Ti₄HfN₅(011̄8) surface (space group #166) by r2SCAN => E_surf 1.8 J/m²
WSmN₃(112) surface (space group #33) by r2SCAN (remark: may be polar) => E_surf 1.7 J/m²
SrRb₂B₃CN₂(001) surface (space group #5) by r2SCAN+rVV10 => E_surf 0.2 J/m²
SnSi₉(112) surface (space group #13) by r2SCAN => E_surf 1.3 J/m²
Nb₃AgY₁₁IO₂₈(101) surface (space group #3) by r2SCAN (remark: may be polar) => E_surf 0.9 J/m²
Ti₁₆Bi₈O₄₃(101) surface (space group #1) by r2SCAN => E_surf 0.8 J/m²
titanium tetrafluoride (TiF₄) (space group #1), (010)-oriented surface by r2SCAN+U+rVV10 => E_surf 0.2 J/m²
SnRu₄Hf₂Si(112) surface (space group #123) by r2SCAN => E_surf 2.2 J/m²
SnZr₇O₁₆(11̄0) surface (space group #2) by r2SCAN => E_surf 1.2 J/m²
Ni₂MgLi₂(0001) surface (space group #166), spin-paired calculation by PBEsol => E_surf 0.8 J/m²
AlCoCaO₄(111) surface (space group #62), spin-paired calculation by r2SCAN => E_surf 1.8 J/m²
ZnCu₂Zr(331) surface (space group #225) by r2SCAN => E_surf 1.9 J/m²
Al₂KCsSi₂(001) surface (space group #99) by r2SCAN => E_surf 0.1 J/m²
SnGe₉(310) surface (space group #82) by r2SCAN+rVV10 => E_surf 1.2 J/m²
GaNi₃Ge₂Si₃(101) surface (space group #44), spin-paired calculation by r2SCAN => E_surf 1.1 J/m²
Sn₉Sb₆OSe₂(21̄2) surface (space group #1) by r2SCAN (remark: perhaps lowered by a distortion) => E_surf 0.3 J/m²